Computed values

With DFT (LDA), we obtain for a 2D sheet of ZrS2 (in-plane εxx = εyy = +0.75%) an electron affinity of 5.50 eV.

With AM05, we obtain for a 2D sheet of VSeTe (in-plane εxx = εyy = +1%) an electron affinity of 5.07 eV.

With DFT (r2SCAN), we obtain for a 2D sheet of WSSe (in-plane εxx = εyy = +1.6%) (remark: doubtful) an electron affinity of 4.45 eV.

Calculations on a sheet of WMoS4 with DFT-PBEsol yield an electron affinity of 4.17 eV.